{"compound": "aqueous half-reaction [TeOF4(OH)]⁻ + 2 H⁺ + 2 e⁻ ⇌ [TeF4(OH)]⁻ + H2O", "method": "PBE0-D3(BJ)/SMD//B3LYP-D4 with 12 explicit outer waters", "remark": "the method's mean absolute error on like measurements is 0.19 V", "standard redox potential (vs. SHE) [V]": 1.26}
{"compound": "single-electron reduction [Cu(HO2)(H2O2)(O2)(H2O)] → [Cu(HO2)3(H2O)]⁻ in aqueous solution", "system": "ligand, in any protonation state: peroxide", "method": "LC-ωPBE-D3(BJ)/SMD//B3LYP-D4 with no outer waters and a literature proton hydration energy", "remark": "the same calculation in ωB97M-V/SMD missed its lab check; the method's mean absolute error on like measurements is 0.44 V; a ligand is largely a radical, so the oxidation state is only formal", "standard redox potential (vs. SHE) [V]": 0.37}
{"compound": "one-electron, one-H⁺ reduction of aqueous [TiCl(OH)(H2O)4]²⁺ giving [TiCl(H2O)5]²⁺", "method": "PBE0-D3(BJ)/SMD//B3LYP-D4 with no outer waters", "remark": "the same calculation in ωB97M-V/SMD missed its lab check; the method's mean absolute error on like measurements is 0.38 V", "standard redox potential (vs. SHE) [V]": 0.66}
{"compound": "aqueous half-reaction [Ru(NH3)5(H2O)2]⁴⁺ + e⁻ ⇌ [Ru(NH3)5(H2O)]³⁺ + H2O", "method": "ωB97M-V/C-PCM//B3LYP-D4 with no outer waters and a literature proton hydration energy", "remark": "the same calculation in ωB97M-V/SMD missed its lab check", "standard redox potential (vs. SHE) [V]": 3.34}
{"compound": "aqueous [Cr(NH3)(H2O)5]³⁺/²⁺ couple", "method": "r2SCAN-D4/SMD//B3LYP-D4 with 12 explicit outer waters", "remark": "the method's mean absolute error on like measurements is 0.30 V", "standard redox potential (vs. SHE) [V]": -0.99}
{"compound": "the aqueous half-reaction [WOF4(OH)]⁻ + H⁺ + e⁻ ⇌ [WOF4(H2O)]⁻", "method": "LC-ωPBE-D3(BJ)/SMD//B3LYP-D4 with no outer waters", "remark": "the same calculation in ωB97M-V/SMD missed its lab check; the method's mean absolute error on like measurements is 0.44 V", "standard redox potential (vs. SHE) [V]": -0.17}